Relaxed structures from a DFT study of interstitial O near the interface of HfO2/SiO2 on Si0.5Ge0.5(001) strained to Si

They can include metastable forms and reference structures, such as a clean host or a free molecule. Learned potentials proposed many of the starting structures, and made any amorphous part.

A periodic cell (Ge80H8Hf66O261Si164, charge -2), relaxed in HSE06:
579
Lattice="10.8885 10.8885 0 -10.8885 10.8885 0 1.0953 -0.3708 38.3968" pbc="T T T"
O -2.554 8.093 0.05
O -8.029 13.606 0
O 2.862 13.603 -0.003
Si -1.419 9.25 0.149
O -2.558 18.983 0.052
Si 1.977 7.041 0.248
Si -6.846 9.42 0.236
Si 4.043 9.419 0.237
Si -6.852 14.725 0.173
Si 4.036 14.723 0.171
Si 1.977 17.929 0.248
Si -1.42 20.138 0.151
Si 1.609 1.713 0.279
Si 1.61 12.6 0.278
Si -1.773 3.591 0.45
Si -3.664 6.95 0.353
Si -3.407 12.673 0.448
Si 7.482 12.672 0.445
Si -3.665 17.839 0.356
Si -1.773 14.481 0.454
Si 0.215 8.092 1.447
Si 0.213 18.98 1.447
Ge -5.276 8.21 1.533
Ge 5.611 8.209 1.537
Si -8.047 10.96 1.506
Si 2.842 10.959 1.506
Si 3.023 5.465 1.579
Si -2.412 10.905 1.576
Si 8.474 10.905 1.577
Si -5.24 13.622 1.557
Si 5.648 13.618 1.554
Si 3.023 16.351 1.576
Ge 0.078 2.78 1.675
Si -2.571 5.39 1.686
Ge 0.081 13.667 1.674
Si -2.572 16.279 1.69
Si -1.116 6.77 2.934
Ge -9.343 9.499 2.891
Ge 1.547 9.498 2.892
Si 4.26 12.249 2.915
Si -6.63 12.25 2.915
Si -1.116 17.66 2.937
Ge 1.552 4.176 2.985
Ge -6.567 6.819 3.019
Ge 4.319 6.821 3.027
Ge -3.868 9.578 2.954
Ge 7.018 9.579 2.956
Ge 1.554 15.063 2.985
Ge -1.134 1.299 3.106
Ge -3.956 4.072 3.067
Ge -1.131 12.186 3.106
Ge -3.957 14.964 3.073
Si -2.492 8.144 4.301
Si -5.298 10.899 4.346
Si -7.967 13.613 4.311
Si 2.923 13.61 4.312
Si -2.495 19.034 4.303
Si -2.527 2.717 4.419
Si 0.171 5.475 4.413
Si -7.96 8.202 4.355
Si 2.927 8.206 4.364
Si 5.587 10.898 4.351
Si -2.524 13.605 4.418
Si 0.172 16.361 4.411
Ge -5.254 5.466 4.492
Ge 5.634 5.471 4.5
Ge -10.628 10.823 4.454
Ge 0.264 10.821 4.454
Si -1.164 4.081 5.788
Ge 4.195 4.075 5.803
Ge -3.818 6.847 5.823
Ge 1.577 6.825 5.763
Ge 7.071 6.854 5.832
Si -6.609 9.533 5.764
Ge -1.203 9.484 5.792
Si 4.278 9.537 5.777
Ge 9.681 9.489 5.793
Ge -3.9 12.226 5.762
Ge 6.985 12.228 5.765
Ge -9.271 12.278 5.809
Ge 1.621 12.275 5.811
Si -1.162 14.968 5.787
Ge 4.196 14.965 5.801
Ge 1.58 17.713 5.758
Si 0.174 2.724 7.187
Si -2.486 5.429 7.203
Si 2.908 5.487 7.203
Si -5.267 8.181 7.179
Ge 0.199 8.151 7.221
Si 5.62 8.186 7.193
Si -7.925 10.882 7.187
Si -2.524 10.893 7.175
Si 2.962 10.886 7.204
Si 8.357 10.896 7.181
Ge -5.259 13.612 7.185
Si 0.175 13.606 7.184
Ge 5.621 13.61 7.189
Si -2.485 16.315 7.201
Si 2.905 16.369 7.202
Ge 0.196 19.035 7.21
Si -1.186 1.357 8.563
Ge -3.884 4.097 8.608
Ge 1.563 4.096 8.576
Si -6.612 6.813 8.572
Ge -1.181 6.791 8.649
Si 4.284 6.805 8.582
Ge -9.313 9.547 8.602
Ge -3.854 9.51 8.572
Ge 1.581 9.543 8.62
Ge 7.024 9.529 8.591
Ge -6.608 12.242 8.62
Si -1.181 12.24 8.563
Ge 4.273 12.26 8.641
Ge -3.879 14.983 8.608
Ge 1.559 14.979 8.574
Ge -1.177 17.681 8.641
Si 2.965 2.787 9.979
Si 5.61 5.45 9.991
Si -7.939 8.162 9.981
Si -2.507 8.195 10.039
Si 2.971 8.162 9.992
Si 8.366 8.18 10.027
Ge -5.189 10.888 10.018
Si 0.126 10.869 9.968
Ge 5.675 10.899 10.049
Si 11.012 10.87 9.958
Si -2.526 13.568 9.974
Si 8.357 13.576 9.982
Si 2.936 13.673 10.007
Si 5.598 16.346 9.981
Ge 0.216 5.441 10.065
Ge 0.192 16.303 10.056
Ge 1.563 1.359 11.228
Ge 1.556 12.228 11.268
Ge -1.243 4.067 11.408
Si 4.344 4.059 11.42
Ge -3.904 6.803 11.372
Ge 7.005 6.788 11.385
Ge 1.61 6.853 11.45
Ge -6.579 9.512 11.4
Ge 4.306 9.511 11.44
Si 9.692 9.54 11.426
Ge -1.272 14.961 11.418
Si 4.294 15.015 11.423
Ge 1.58 17.734 11.426
Si -1.165 9.526 11.455
Ge -3.84 12.246 11.481
Ge 7.045 12.267 11.504
Si -7.948 10.975 12.649
Ge 0.184 2.633 12.704
Si 2.887 10.92 12.703
Ge 0.135 13.503 12.701
Si -2.566 5.48 12.807
Si 3.021 5.461 12.771
Si 5.615 13.652 12.843
Si -2.652 16.283 12.847
Si 2.963 16.387 12.817
Si 0.139 19.062 12.804
Ge -5.206 8.164 12.895
Si 0.241 8.243 12.852
Ge 5.702 8.152 12.901
Si -2.508 10.84 12.905
Si 8.351 10.815 12.917
Si -5.164 13.656 12.87
Ge 1.582 4.076 14.004
Ge -9.272 9.591 14.018
Ge 1.513 14.969 13.999
Si -1.169 6.843 14.137
Si -6.6 12.232 14.11
Si 4.226 12.244 14.106
Si -1.266 17.702 14.135
Ge 1.731 9.522 14.216
Ge 9.767 12.162 14.249
Ge 4.173 6.888 14.278
Ge -1.169 12.202 14.295
Ge 6.974 15.011 14.273
Ge -3.84 9.521 14.444
Ge -4.125 15.184 14.402
Ge 4.21 17.763 14.358
Ge 7.016 9.537 14.477
Si 0.017 5.229 15.314
Si 2.616 13.41 15.346
Si -0.056 16.114 15.31
Si 2.68 2.516 15.362
Si -2.318 13.951 15.396
Si 0.586 0.191 15.508
Si -2.177 2.987 15.46
Si -7.603 8.797 15.5
Si -5.819 10.455 15.465
Si 5.08 10.568 15.491
Si 0.545 11.082 15.503
Si -5.028 5.765 15.625
Si -2.624 7.827 15.745
Si 8.244 7.842 15.793
Si 3.572 8.711 15.845
O 1.611 1.396 15.895
O -1.067 4.116 15.915
O 1.558 12.308 15.913
O -1.133 15.011 15.906
O -3.819 6.766 16.057
Si 5.462 6.619 16.19
O 7.089 6.783 16.228
H 0.75 5.862 16.431
H 0.701 16.751 16.411
O 3.094 3.301 16.731
O 3.088 14.202 16.697
O 4.812 7.992 16.809
H 5.467 11.147 16.813
O 8.159 13.146 16.814
O -2.814 13.181 16.774
H -5.575 10.91 16.865
O 0.378 21.175 16.935
O -8.343 8.688 16.997
O 0.267 10.357 16.964
O 2.429 8.751 17.069
O 5.173 16.282 17.054
O 5.085 5.413 17.187
O -1.968 8.06 17.249
O -1.868 19.004 17.238
Si 1.241 9.439 17.892
Si 1.343 20.25 17.865
Si 2.602 14.278 18.231
Si 2.601 3.356 18.263
O -0.814 5.935 18.341
Si -3.033 13.62 18.297
Si 7.883 13.623 18.323
O 6.477 14.42 18.31
O -0.829 16.81 18.335
O 1.084 3.974 18.385
O -4.437 14.416 18.382
O 1.082 14.878 18.362
Si 5.291 4.628 18.54
Si -1.097 7.521 18.509
Si 5.322 15.535 18.458
Si -1.041 18.403 18.495
O 0.408 19.12 18.547
O 0.299 8.311 18.582
O -1.645 3.499 18.806
O -1.657 14.366 18.785
O -8.238 12.75 18.855
O 2.685 12.81 18.882
O 3.823 15.113 18.936
Si -0.375 15.371 18.934
O 3.809 4.144 19.027
Si -0.358 4.503 18.955
O -8.875 10.218 19.069
O 1.905 10.299 19.101
O -3.346 12.351 19.239
O 7.546 12.376 19.271
O -4.955 5.583 19.637
O 5.906 5.575 19.707
Si -8.806 11.634 19.843
Si 2.067 11.704 19.857
O -1.817 18.661 19.94
O -1.885 7.746 19.954
O 0.575 1.246 20.218
O -4.179 10.08 20.303
O 6.693 10.092 20.302
O 0.586 12.263 20.257
O -0.144 4.717 20.537
O -0.157 15.583 20.52
Si -3.317 11.449 20.554
Si 7.558 11.449 20.572
O 9.139 11.138 20.827
O -1.729 11.162 20.806
Si -4.495 5.192 21.137
O -7.937 11.513 21.197
O 2.95 11.538 21.201
Si -4.496 16.066 21.187
Si -0.474 1.03 21.393
O -3.051 4.546 21.424
Si -0.474 11.955 21.4
Si -1.673 7.989 21.541
O -3.047 15.432 21.464
Si -1.661 18.885 21.535
Hf -4.858 8.801 21.609
Hf 6.023 8.792 21.592
O -4.5 6.662 21.845
O -5.583 15.029 21.831
O 5.294 15.054 21.782
O 6.385 6.655 21.883
O -0.514 8.947 21.945
O -3.804 12.119 21.939
O 7.072 12.133 21.947
O 3.286 5.773 22.016
O 3.277 16.671 22.007
O -0.513 19.845 21.965
Hf -1.151 4.471 22.139
Hf -1.138 15.374 22.14
O -0.825 2.418 22.235
O -6.703 8.25 22.234
O 4.186 8.246 22.246
O 7.871 8.556 22.345
O -0.841 13.319 22.271
O -1.547 6.579 22.397
O -3.016 8.556 22.371
O -1.542 17.475 22.393
O 2.85 3.173 22.528
O 1.588 7.718 22.484
O 2.855 14.07 22.524
Si 3.905 15.278 22.535
O 1.587 18.613 22.484
Si 3.903 4.378 22.551
O 0.197 0.292 22.674
Si 3.045 7.201 22.711
O 0.189 11.184 22.668
Si 3.045 18.098 22.708
O 5.474 10.247 22.894
O -5.431 10.262 22.896
Hf -7.744 11.944 23.104
Hf 3.14 11.949 23.106
Hf 0.723 9.252 23.449
O 0.405 4.817 23.482
O 0.415 15.723 23.483
Hf 0.725 20.138 23.464
Hf -3.288 6.639 23.648
O -8.264 9.977 23.615
O 2.623 9.978 23.608
Hf -3.282 17.53 23.656
Hf -4.288 11.757 23.828
Hf 6.599 11.752 23.832
O -5.983 12.834 23.896
O 4.907 12.832 23.895
O 1.603 1.833 24.073
O 1.598 12.731 24.067
O 3.858 4.61 24.205
O -4.398 5.017 24.162
O 3.863 15.508 24.19
O -4.393 15.908 24.175
Hf -0.431 1.557 24.282
O -2.014 4.878 24.281
Hf -0.434 12.448 24.287
O -2.466 12.88 24.34
O 8.426 12.882 24.328
O -2.009 15.772 24.291
O 3.372 7.219 24.384
O -4.981 7.616 24.389
O 5.911 7.614 24.407
Hf -6.41 9.206 24.445
Hf 4.48 9.198 24.438
O 3.373 18.114 24.381
Hf 1.857 3.845 24.514
Hf 1.863 14.739 24.509
O 0.598 7.845 24.986
O 0.601 18.732 24.996
Hf -0.443 6.05 25.051
O -2.14 7.452 25.11
O -0.226 10.621 25.063
O 10.658 10.624 25.067
Hf -0.44 16.937 25.063
O -2.133 18.346 25.118
O -4.642 10.174 25.211
O 6.238 10.174 25.219
Hf 5.069 5.931 25.332
Hf -3.363 14.509 25.349
Hf 7.523 14.508 25.343
Hf 5.068 16.821 25.325
O -7.153 11.236 25.403
O 3.729 11.24 25.401
O 0.131 3.079 25.596
O 0.132 13.976 25.595
O 1.393 5.501 25.788
O 6.594 12.581 25.848
O 1.399 16.389 25.795
O -4.299 12.581 25.85
Hf -6.331 13.091 26.029
Hf 4.559 13.088 26.029
O 2.733 3.019 26.231
O 2.737 13.91 26.225
Hf 2.18 7.333 26.335
O 3.731 8.79 26.346
O -5.278 14.909 26.28
O 5.61 14.909 26.271
Hf 2.184 18.221 26.34
O -7.152 8.79 26.352
O -4.165 6.281 26.665
O 6.724 6.28 26.674
O 3.776 6.042 26.844
O -2.255 9.778 26.846
O 3.78 16.93 26.842
O -1.079 6.011 26.932
O 8.632 9.778 26.852
O -1.079 16.898 26.942
Hf -2.562 7.591 27.106
Hf 8.326 7.591 27.113
Hf -0.335 10.436 27.113
Hf 10.553 10.435 27.118
Hf -4.036 10.66 27.069
Hf 6.849 10.659 27.074
O 1.481 0.781 27.188
O -2.877 3.764 27.24
O 1.306 9.132 27.201
Hf -7.84 10.484 27.238
Hf 3.046 10.483 27.232
O 1.48 11.672 27.186
O -2.876 14.652 27.246
O 1.308 20.02 27.204
O -0.934 1.462 27.375
O -0.935 12.353 27.367
Hf 0.963 2.719 27.491
Hf 0.963 13.611 27.486
O -6.171 11.804 27.677
O 4.719 11.8 27.675
O -4.363 8.842 27.885
O 6.526 8.84 27.888
Hf -4.352 4.926 28.227
Hf -4.352 15.814 28.234
O -0.888 7.946 28.347
O 1.965 6.914 28.396
O 1.972 17.804 28.399
O -0.888 18.835 28.352
O -0.478 3.923 28.529
O -3.602 12.038 28.505
O 7.285 12.04 28.506
O -0.476 14.81 28.532
O 2.263 3.801 28.65
O 2.265 14.687 28.648
Hf -1.988 13.393 28.707
Hf 8.898 13.396 28.706
Hf 3.403 5.483 28.822
O -5.957 14.584 28.814
O 4.933 14.583 28.806
Hf 3.406 16.369 28.822
O -2.836 6.182 28.876
O -2.837 17.069 28.884
Hf -0.905 5.868 29.07
Hf -0.906 16.754 29.076
O -5.643 6.41 29.175
O 5.243 6.41 29.178
O -8.088 9.727 29.204
O 2.799 9.726 29.201
O -0.24 10.338 29.196
O 10.65 10.337 29.2
Hf 0.857 8.52 29.303
Hf 0.859 19.406 29.306
Hf -5.266 12.778 29.53
Hf 5.622 12.779 29.529
O 0.952 1.878 29.686
Hf -5.092 8.347 29.714
Hf 5.795 8.346 29.716
O 0.949 12.766 29.686
O -3.563 14.357 29.74
O 7.325 14.361 29.738
O -5.454 10.498 29.98
O 5.433 10.498 29.98
O -7.131 12.405 30.224
O 3.756 12.405 30.221
O 0.202 6.944 30.436
O 0.205 17.83 30.439
Hf 2.388 2.982 30.527
Hf 2.385 13.868 30.527
O -1.593 12.764 30.595
O 9.296 12.765 30.593
O 2.922 5.116 30.706
O -3.482 8.225 30.698
O 7.407 8.224 30.699
O 2.924 16.002 30.704
Hf 3.637 10.376 30.848
Hf -7.25 10.376 30.851
Hf 0.033 11.38 30.908
Hf 10.922 11.381 30.909
O -1.317 4.651 31.082
O -1.317 15.539 31.084
O -6.445 8.491 31.219
O 4.442 8.492 31.22
O 0.928 9.362 31.211
O 0.928 20.25 31.214
O -5.006 13.389 31.573
O 5.881 13.39 31.571
Hf -2.931 14.131 31.728
Hf 7.958 14.132 31.726
O 1.975 0.848 31.926
O 1.975 11.737 31.924
O 1.095 3.689 31.987
O 1.095 14.579 31.987
Si -0.275 4.494 32.294
Si -3.144 8.411 32.263
Si 7.745 8.411 32.264
Si -0.275 15.383 32.297
O 3.54 3.393 32.386
O -3.783 4.925 32.414
O 3.539 14.28 32.386
O -3.783 15.813 32.416
O -1.686 7.847 32.517
Hf 0.303 7.867 32.471
O -1.686 18.736 32.518
Hf 0.304 18.756 32.473
O 2.429 7.218 32.585
O -3.39 9.953 32.646
O 7.498 9.954 32.645
O -0.979 10.989 32.601
O 9.909 10.99 32.6
O 2.43 18.106 32.584
Hf 2.545 5.191 32.785
Si -6.031 13.491 32.842
Si 4.858 13.491 32.841
Hf 2.546 16.079 32.785
O 0.383 5.812 32.938
O 0.384 16.7 32.94
O -7.643 9.843 33.022
O 3.244 9.843 33.021
O -3.046 12.594 32.954
O 7.842 12.594 32.952
O -4.348 7.592 33.079
O 6.542 7.593 33.08
O -6.61 12.01 33.199
O 4.279 12.009 33.197
O 4.767 5.958 33.269
Hf -6.798 7.956 33.285
Hf 4.089 7.957 33.286
Si -2.447 11.137 33.252
Si 8.441 11.138 33.251
Si -8.116 11.363 33.316
Si 2.772 11.364 33.314
O 4.767 16.845 33.269
O -1.077 3.576 33.398
Si -4.475 5.944 33.422
Si 6.414 5.944 33.423
O -1.077 14.464 33.4
O -5.434 14.2 34.181
O 5.454 14.199 34.179
O 0.32 8.714 34.262
O 0.32 19.603 34.263
O 1.947 0.777 34.628
O 1.946 11.667 34.626
O 2.478 5.211 34.741
O 2.478 16.099 34.74
O -3.668 5.847 34.833
O -3.669 16.736 34.834
O -2.595 10.955 34.872
O 8.293 10.955 34.87
Si -0.869 3.423 35.061
O 3.453 7.621 35.139
Si -0.869 14.312 35.064
O 3.454 18.509 35.138
O 0.653 2.868 35.408
O 0.653 13.757 35.411
O -1.22 4.904 35.583
O -1.595 7.454 35.573
O -2.067 13.386 35.58
O 3.512 13.412 35.65
O 8.821 13.386 35.578
O -1.221 15.793 35.585
O -1.595 18.342 35.574
O 3.512 2.523 35.651
Si -0.103 8.133 35.699
Si -5.752 13.673 35.71
Si 5.136 13.672 35.709
Si -0.104 19.021 35.7
Si 1.986 1.936 35.772
Si -2.366 6.049 35.797
Si 2.48 6.459 35.766
O -4.664 12.449 35.824
O 6.225 12.449 35.822
Si 1.987 12.824 35.772
Si -2.367 16.937 35.799
Si 2.481 17.347 35.765
Si -3.053 12.126 35.885
Si 7.836 12.126 35.883
O 0.973 6.98 36.04
O 0.973 17.869 36.039
O -0.044 9.2 36.948
O -0.044 20.088 36.95
O -5.42 14.661 36.961
O 5.469 14.661 36.959
O 1.91 1.22 37.217
O 2.896 5.888 37.225
O 1.911 12.106 37.216
O 2.896 16.777 37.224
O -2.974 5.953 37.293
O -2.975 16.842 37.295
H -5.159 9.6 37.383
H 5.732 9.598 37.385
O -2.735 11.67 37.385
O 8.155 11.668 37.382
H -0.225 3.634 37.505
H -0.228 14.525 37.508
O -6.869 7.93 38.215
O 4.02 7.93 38.215
